First-principles data

HSE predicts that Ga_B in zinc-blende boron phosphide has a closest gallium–phosphorus distance, charge state 0 of 2.18 Å and an off-centre displacement of the Ga atom at charge 0 of 0.02 Å.